First-principles data

Compound  Symmetry  Case  Method  Remark  Result
gaseous WOCl4(thf)  -  name: tetrachlorooxo(tetrahydrofuran)tungsten  binary-encounter-Bethe (BEB) theory on G0W0 levels//ωB97X-D3(BJ)  not checked against measurements  total EI cross section (12 eV) 0.597 Å²; total EI cross section (15 eV) 4.03 Å²; total EI cross section (20 eV) 11.4 Å²; total EI cross section (30 eV) 21.8 Å²; total EI cross section (50 eV) 30.3 Å²; total EI cross section (70 eV) 32.1 Å²
a-InZnO (In:Zn = 1:3)  -  O atom (bonded to 2 In and 2 Zn; 3.87 Å from the defect) at interstitial H (charge +1; as a hydroxyl; nearest metals Zn at 2.2 Å, Zn at 2.5 Å, In at 2.7 Å, In at 2.8 Å and Zn at 2.8 Å)  LAK on r2SCAN geometries  such values missed their lab check; a learned potential made the glass  ¹⁷O quadrupole coupling constant (C_Q) 3.37 MHz
HfO₂/Ge(001) interface  -  Ge dangling bond (backed by two Ge and one O) with added Cl (charge 0; 0.1 Å into the amorphous HfO2 from the interface; nearest its centre are Cl at 1.1 Å, Ge at 1.1 Å and O at 2.2 Å) in a stack  PBEsol on HSE06 geometries  atoms' shifts narrowly missed their lab check; one small model of the interface  initial-state contribution to the defect-induced Ge 2p binding-energy shift of an atom 1.1 Å from the defect's center 0.29 eV; initial-state contribution to the defect-induced O 1s binding-energy shift of an atom 2.2 Å from the defect's center 0.00 eV; initial-state contribution to the defect-induced Ge 2p binding-energy shift of an atom 2.7 Å from the defect's center 0.04 eV; initial-state contribution to the defect-induced Ge 2p binding-energy shift of an atom 3.1 Å from the defect's center 0.06 eV; initial-state contribution to the defect-induced O 1s binding-energy shift of an atom 3.2 Å from the defect's center -0.30 eV; initial-state contribution to the defect-induced Hf 4f binding-energy shift of an atom 3.6 Å from the defect's center 0.12 eV
θ-TaN(0001), with a full layer of NH in the places of the next N  -  N atom (in Cl3H2NTa; bonded to 2 H and Ta; accepting an H bond from N) of the adsorbed product of the step N-TaCl4* + NH2 → N-TaCl3(NH2)* + Cl (earlier: TaCl5 binds at N-H and loses Cl as HCl), surface coverage 1.12 nm⁻²  RPBE ΔSCF on r2SCAN+rVV10 geometries  its lab check passed, but had no case like this; an idealized termination; the slab is probably too thin, so it may be 0.4 eV off; the product may have lower forms  binding energy of the N 1s photoemission line (zero at the Fermi level, calibrated using one measured line) 397.93 eV; XPS chemical shift of N 1s from the substrate component -0.09 eV
a-InZnO (In:Zn = 1:2)  -  O atom (bonded to 1 In and 3 Zn; 2.87 Å from the defect) at an O vacancy holding one H (charge +1; as H on metal; the missing O was bonded to 3 In and 2 Zn; nearest metals Zn at 1.9 Å, In at 2.1 Å, In at 2.5 Å, In at 2.7 Å and Zn at 2.7 Å)  r2SCAN  such values missed their lab check; a learned potential made the glass  ¹⁷O quadrupole coupling constant (C_Q) 1.98 MHz; EFG asymmetry parameter η 0.41
[CrI(H₂O)₅]²⁺ in aqueous solution  -  octahedral structure, 2S + 1 = 4  ωB97M-V/SMD//B3LYP-D4 with no outer waters  -  WBO(Cr–I) 0.68; smallest WBI between Cr and a coordinated water molecule 0.28; largest Cr–O(water) Wiberg bond index 0.35
NbP (niobium monophosphide)  I4₁md  freestanding (112) thin film (t = 0.66 nm), 6-atomic-layer slab with inequivalent surfaces, ordered Cl overlayer adsorbed on the Nb-terminated top at a coverage of 3.4 atoms nm⁻², current in the [11̄0] direction at 300 K  PBEsol + non-self-consistent spin-orbit coupling on rescaled r2SCAN geometries  not checked against measurements; functionals differ widely on its moments  width-normalised ballistic conductance for a chemical potential shift of -0.2 eV 1.43 G₀/nm; width-normalised ballistic conductance for a chemical potential shift of -0.1 eV 1.97 G₀/nm; width-normalised ballistic conductance for a chemical potential shift of +0.1 eV 3.80 G₀/nm; width-normalised ballistic conductance for a chemical potential shift of +0.2 eV 3.20 G₀/nm
Ti₃SiC₂ (titanium silicocarbide)  P6₃/mmc  Sc diffusion via vacancies, substitutional on the Si site, paired with V_Si  RPBE on r2SCAN geometries  the same calculation in r2SCAN missed its lab check; diffusion in real samples may be far faster  diffusion activation energy at the equilibrium vacancy concentration, bulk Si reference 2.91 eV